Computed values

| Compound | Space group | Case | experimental value | Method | Result |
|---|---|---|---|---|---|
| GaPdNiBa | P2_1/m, monoclinic | 2/2 SL | - | r2SCAN meta-GGA | V/N 22.4 A^3/atom |
| MgSnSeTe | P6_3mc, hexagonal | - | - | PET-OMat-S (machine-learned potential) | heat of formation -0.64 eV per atom |
| Nb3Sb | Pm-3n | - | band gap 0 eV (A15, a metal, no gap) | sX-LDA | calculated electronic band gap 0.00 eV |
| AlGaTe3 | Pmm2 | 2 + 2 superlattice | - | PBE0 | calculated electronic band gap 2.58 eV |
| Sr2H2O2ClBr | P3m1, trigonal | - | - | GGA-PBEsol | incompressibility 39 GPa |
| Bi2Ag2Sr2Se3S3 | P-1, triclinic | 2/2 SL | - | GGA-PBEsol | calculated electronic band gap 0.97 eV |
| Co2TiP2 | P-3m1, trigonal | - | - | HSE06 hybrid DFT | calculated electronic band gap 0.00 eV |
| SnIn | P4/mmm, tetragonal | 1/1 SL | SnIn (phase not stated): band gap 0 eV (a metal, no gap) | r²SCAN-L | calculated electronic band gap 0.00 eV |
| Sr4SeSTe2 | Pmm2, orthorhombic | - | - | PET-OMat-S (machine-learned potential) | arithmetic mean of the Voigt and Reuss shear moduli 23.76 GPa; VRH Young's modulus 58.61 GPa; max. Γ phonon freq. (computed cell) 188.1 cm-1; Poisson's ratio from the Hill-averaged bulk and shear moduli 0.233; polycrystalline longitudinal elastic wave velocity vl 3.936 km s⁻¹; transverse acoustic velocity vT in polycrystalline form 2.322 km s⁻¹ |
| zeta-Nb4C3 | - | - | - | GGA-PBEsol | heat of formation -0.65 eV per atom |
| CuRuSc2 | Fm-3m, cubic | - | - | GGA-PBEsol | V/N 16.1 A^3/atom |
| ZrHfTeSe | Pm, monoclinic | 1/1 SL | - | r2SCAN meta-GGA | volumetric mass density 8.790 g cm⁻³; average nearest-neighbor distance 2.779 Å; lattice parameter a 6.801 Å; lattice parameter b 3.652 Å; c-axis length 7.246 Å; conventional-cell β 90.39 degrees |